- monoclinic MgFeF4 (C2/c), (001) facet, 3.6 Å thick: BEEF-vdW total magnetic moment per atom 0.67 μB/atom
- triclinic copper metavanadate (CuV2O6) (P-1), (110) facet, 6.4 Å thick: HSE06 hybrid DFT total magnetic moment per atom 0.11 μB/atom
- MoWNi8 (P2/m): r2SCAN+rVV10 total magnetic moment per atom 0.50 μB/atom
- hexagonal Mn2Te3 (P63/mcm), (10-11) facet, 4.0 Å thick: r2SCAN meta-GGA total magnetic moment per atom 1.60 μB/atom
- Ru3PtGeSi3, thin (110)-oriented layer, thickness ~11 Å, V replacing the outermost Si atoms: r2SCAN meta-GGA total magnetic moment per atom 0.16 μB/atom
- orthorhombic InNiO3 (Pnma), (001) facet, 10.2 Å thick: r2SCAN+rVV10 total magnetic moment per atom 0.20 μB/atom
- CrNi5 (P4/mmm), (101) surface, 9.5 Å film: DFT (PBEsol) (remark: doubtful: the cells may be in different spin or electronic states, so their differences needn't come from the stated change) total magnetic moment per atom 0.39 μB/atom
- V2Fe3Al, thin (101)-oriented layer, approx. thickness: 11 Å, orientation: {310} (parent cubic basis), substitution: Ni for outermost Fe: r2SCAN meta-GGA (remark: doubtful) total magnetic moment per atom 0.06 μB/atom
- rhombohedral rubidium hexafluororuthenate(V) (RbRuF6) (R-3m), (11-20) facet, 11.7 Å thick: SOGGA total magnetic moment per atom 0.38 μB/atom
- tetragonal Co4Cu (I4/m), (100) facet, 8.2 Å thick: DFT (PBEsol) total magnetic moment per atom 1.37 μB/atom
- tetragonal Sc5CoAg4 (P4/mmm), (110) facet, 6.9 Å thick: DFT-LDA (remark: doubtful) total magnetic moment per atom 0.00 μB/atom
- rhombohedral NaCeSe2 (R-3m): TASK total magnetic moment per atom 0.25 μB/atom
- monoclinic IrNi5 (Cm), (010) facet, 6.4 Å thick: DFT (PBEsol) total magnetic moment per atom 0.71 μB/atom
- tetragonal GdAu2Si2 (I4/mmm): DFT (PBEsol) total magnetic moment per atom 1.38 μB/atom
- trigonal TaFeTe2 (P3m1), two-dimensional structure, 2-layer slab: optB86b-vdW total magnetic moment per atom 0.21 μB/atom
- monoclinic MnCoPt2Ni2 (P2/m): DFT-LDA total magnetic moment per atom 1.07 μB/atom